Ca2NpO5 (space group C2/c); r2SCAN meta-GGA; energy separation to the next valence band of the same spin: 0.00 eV; absolute energy difference between the majority- and minority-spin VBMs: 0.59 eV